r2SCAN meta-GGA predicts that Ag₅Se₂F in #8 has an electric field gradient Vzz at Se of 19.1 ×10²¹ V/m², an electric field gradient asymmetry η at the selenium nucleus of 0.49, an electric field gradient Vzz at F of 7.33 ×10²¹ V/m² and an electric field gradient asymmetry η at the fluorine nucleus of 0.94.